## interstitial H atom in the vicinity of the a-ZrO<sub>2</sub>/a-Al<sub>2</sub>O<sub>3</sub> interface, 2.2 Å into the amorphous Al2O3 from interface 1, bonded to 1 O at charge +1, bonded to 1 Al at charge -1
DFT-HSE06 results
remark: one site in one model; a metastable level; the H stays a proton, with its electrons on the stack's own atoms; this method missed its lab check
energy of the vertical 0 → +1 charge transition level measured from the valence band edge of amorphous ZrO<sub>2</sub>: 3.74 eV
relaxation energy after the vertical transition from charge 0 to +1: 1.01 eV
ΔQ (+1/0): 3.2 amu^½ Å